Simulation summary

ZrAlMnO5 (P21/c) by r²SCAN+U -> largest local moment 3.36 μB, ferromagnetic stabilization energy relative to the lowest competing magnetic order -20 meV per magnetic atom
potassium hexafluorophosphate (R-3) by DFT (r2SCAN) -> incompressibility 22 GPa; vs measured: KPF6 (phase not stated): bulk modulus = 15 GPa
Cr2Y2S5 (Pbca) by r²SCAN+rVV10 -> theoretical Eg 0.58 eV
ordered FeGe0.25Si0.75 (R3) by DFT (r2SCAN) -> mass per unit volume 6.91 g/cm^3, decomposition energy ΔEd (compound minus competing phases) 70 meV atom⁻¹, cohesive energy (E_coh) 4.72 eV/atom, electronic density of states at the Fermi level N(EF) 0.34 per eV per atom
Lu2B4O9 (Pc) by DFT (r2SCAN) -> ΔHf -3.02 eV/atom
ZnNi4Fe3 (P4/mmm) by DFT (r2SCAN) -> shear modulus 80 GPa, tensile modulus 210 GPa
SnMn3Nb12 (Fm-3) by DFT (r2SCAN) -> net spin moment 0.27 μ_B/atom
CuInZrTe4 (P4/nmm) by r²SCAN+rVV10 -> volume per atom 25.5 Å3/atom